{"formula": "As2S3", "sg": "P21/c", "case": "sheet, 1 layer", "xc": "PBE+D3(BJ)", "ionization potential (IP) [eV]": 5.79}
{"formula": "wurtzite MgTe (11-20) surface", "case": "9.2 Å thick", "xc": "HSE06", "ionization potential (IP) [eV]": 6.45}
{"formula": "Sn2Ge2C (010) surface", "sg": "Cm", "case": "7.9 Å thick", "xc": "r²SCAN", "ionization potential (IP) [eV]": 4.47}
{"formula": "GaAl2N3 (010) surface", "sg": "Imm2", "case": "9.4 Å thick", "xc": "PBE+D3(BJ)", "ionization potential (IP) [eV]": 5.68}
{"formula": "cotunnite-type BaF2 (001) surface", "case": "16.0 Å thick", "xc": "PBE", "ionization potential (IP) [eV]": 6.81}
{"formula": "Janus SnSSe", "case": "two-dimensional structure, layer count 4", "xc": "r2SCAN+D3(BJ)", "remark": "doubtful", "ionization potential (IP) [eV]": 5.80}
{"formula": "ordered Hf0.5Zr0.5S2", "sg": "C2/m", "case": "two-dimensional structure, 1-layer", "xc": "PBE0@PBE", "ionization potential (IP) [eV]": 7.26}
{"formula": "AlNbO4 (010) surface", "sg": "Pbcn", "case": "11.3 Å thick", "xc": "PBEsol", "ionization potential (IP) [eV]": 6.84}
{"formula": "Al2NP (11-20) surface", "sg": "R3m", "case": "10.3 Å thick", "xc": "HSE06+D3(BJ)", "ionization potential (IP) [eV]": 5.33}
{"formula": "InGaSb2", "sg": "P3m1", "case": "(11-20) surface, 4.4 Å film", "xc": "AM05", "ionization potential (IP) [eV]": 4.91}
{"formula": "In2Ga3PAs4 (100) surface", "sg": "I-4m2", "case": "8.2 Å thick", "xc": "PBE+D3(BJ)", "ionization potential (IP) [eV]": 4.92}
{"formula": "CdO (110) surface", "sg": "F-43m", "case": "7.3 Å thick", "xc": "PBE", "ionization potential (IP) [eV]": 5.73}